Computed values

Compound & Symmetry & Case & experimental value & Functional & Remark & Result \\
\hline
SrPd₅ & P6/mmm & barium substitutional on strontium (Ba(Sr)), substituted fraction x = 1/6 & - & DFT-r2SCAN & - & near-Fermi-level density of states (DOS, window half-width ≈ 0.4 eV) 0.812 states/eV per atom \\
demicheleite-(Br) (BiSBr) & Pnma & cadmium substitutional on bismuth (Cd(Bi)), substituted fraction x = 1/8 & - & r²SCAN+D3(BJ) & - & lattice parameter a 8.352 Å; cell length b 4.056 Å; lattice parameter c 9.650 Å; ⟨dNN⟩ (dopant site, 5-fold coordination) 2.770 Å; ΔV/V (per-atom volumes) -0.895 % \\
LaYTa₂O₈ & P2 & zirconium substitutional on tantalum (Zr(Ta)) (site 1 of 2), substituted fraction x = 1/4 & - & vdW-DF & - & calculated maximum bandgap in the neighbourhood of the Fermi energy 3.940 eV; calculated HOMO-LUMO energy gap ΔEHL 0.000 eV \\
Cd₃SSeTe & Imm2 & (010) slab, 4.4-Å-thick slab & - & DFT-PBEsol & - & E_vac − E_CBM 3.86 eV \\
TiSnS₂TeSe & - & two-dimensional (2D) nanosheet & - & DFT-PBE & - & average nearest-neighbor distance 2.541 Å; geometric thickness (center to center of the outermost atoms) 3.337 Å; lattice parameter a 7.347 Å; cell length b 7.476 Å; average bond length from Se to its 3 closest atoms 2.694 Å; average bond length from Te to its 3 closest atoms 2.956 Å \\
Ga2NP & R3m & (11-20) surface, 5.3 Å film & - & DFT-r2SCAN & - & calculated smallest valence-to-conduction band gap at the same k-point 1.094 eV \\
TaNbN₂ & Cm & neutral niobium vacancy defect (Vac(Nb)) (site 1 of 2), 24-atom simulation cell, with respect to the elemental phases & - & DFT-r2SCAN & - & formation enthalpy 3.52 eV \\
Ga2AlSb3 & Imm2 & (100) surface, 4.3 Å film & - & DFT-PBEsol & - & calculated band gap Eg 1.11 eV \\
SnGe & Pmma & (001) slab, H-passivated thin film, t = 18.8 Å & - & rVV10 & doubtful & near-Fermi-level density of states (DOS, window half-width ≈ 0.2 eV) 0.077 states/eV per atom \\
Ta₂NbAsO₁₀ & Amm2 & - & - & PBE0 & - & calculated band gap Eg 5.41 eV \\
NbMo₂SnS₈ & P6̄m2 & neutral antisite sulfur on the molybdenum sublattice (S(Mo)), supercell of 36 atoms & - & PBE+D3(BJ) & - & near-Fermi-level density of states (DOS, window half-width ≈ 0.4 eV) 0.337 states/eV per atom \\
RuNi2Cu2 & C2/m & - & - & DFT-PBEsol & - & calculated band gap Eg 0.00 eV \\
Zr₄TaC₅ & I4/mmm & (110) slab, 9.2-Å-thick slab & - & DFT-PBEsol & - & work function Φ 3.77 eV \\
RbNaH2 & P4/mmm & K substituting for Rb, 1 in 8 & - & mBJ & - & calculated maximum bandgap in the neighbourhood of the Fermi energy 4.995 eV; calculated HOMO-LUMO energy gap ΔEHL 4.995 eV \\
BiSbTe3 & R3m & sheet, 2 layers & - & r²SCAN+rVV10 & - & effective mass of electrons 0.11 m_0 \\
B3 BeTe & - & (110) slab, 7.9-Å-thick slab & - & DFT-PBEsol & - & E_vac − E_CBM 3.62 eV \\
HfNF & F4̄3m & (110) slab, 12.7-Å-thick slab & - & DFT-PBEsol & - & E_vac − E_CBM 1.84 eV \\
FeB-type HfSi & Pnma & - & formation enthalpy -34 kcal/mol (298 K, listed as formation energy) & PET-OMat-S (machine-learned potential) & - & enthalpy of formation -0.81 eV atom⁻¹ \\
HfNbS₄ & P2/m & - & - & DFT (LDA) & - & near-Fermi-level density of states (DOS, window half-width ≈ 0.2 eV) 0.389 states/eV per atom \\
Mg₂In₃GaO₈ & R3̄m & - & - & DFT-PBEsol & doubtful: it includes the strain energy of another functional's geometry & enthalpy of mixing ΔH_mix from the Fd3̄m end members MgGa₂O₄ and MgIn₂O₄ 23.27 meV per atom \\
chalcopyrite AgGaTe₂ & - & (110) slab, 4.5-Å-thick slab & bulk AgGaTe2 (chalcopyrite, I-42d): band gap 1.32 eV (300 K) & DFT-PBEsol & - & calculated smallest valence-to-conduction band gap at the same k-point 1.829 eV \\
AlGa5As6 & Cm & (010) surface, 12.2 Å film & - & DFT-PBE & - & surface energy per unit area 0.56 J/m2 \\
ScInN₂ & R3̄m & carbon substitutional on nitrogen (C(N)), substituted fraction x = 1/14 & - & DFT-PBE & doubtful: it includes the strain energy of another functional's geometry & ΔE_sub 3.37 eV \\
Ru₃Co & Imm2 & (100) slab, 5.3-Å-thick slab & - & DFT-PBE & - & work function Φ 4.21 eV \\
In₄P₂AsSb & Cm & (010) slab, 4.4-Å-thick slab & - & DFT-r2SCAN & - & calculated band gap Eg 1.82 eV \\
RuCuAl₂ & P4/mmm & (110) slab, 4.3-Å-thick slab & - & DFT-r2SCAN & - & work function Φ 4.74 eV \\
Pt₂GeSi & P2₁/m & (010) slab, 5.5-Å-thick slab & - & DFT-PBE & - & work function Φ 4.75 eV \\
CdZn & P6̄m2 & (112̄0) slab, 7.3-Å-thick slab & - & PW91 & doubtful: it includes the strain energy of another functional's geometry & surface energy per unit area 0.43 J/m2 \\
TaWS₃Se & P3m1 & - & - & r²SCAN+D3(BJ) & doubtful & near-Fermi-level density of states (DOS, window half-width ≈ 0.4 eV) 0.332 states/eV per atom \\
Cd₂Zn₂SeTe₃ & Pmm2 & - & - & DFT-PBE & - & direction-averaged hole mass mh (harmonic mean) 0.143 m_0; polycrystalline shear modulus in the Voigt-Reuss-Hill approximation 17.62 GPa; E_VRH 46.30 GPa \\
VN & - & (11-20) film, about 8 Å thick & - & DFT-PBEsol & doubtful & work function Φ 4.15 eV \\
ZrTi5N6 & C2/m & - & - & DFT-PBEsol & - & lattice parameter a 13.19 Å; cell length b 3.020 Å; lattice parameter c 6.045 Å; mass density 5.873 g/cm³; average nearest-neighbor distance 2.085 Å; β (conventional cell) 103.3 deg \\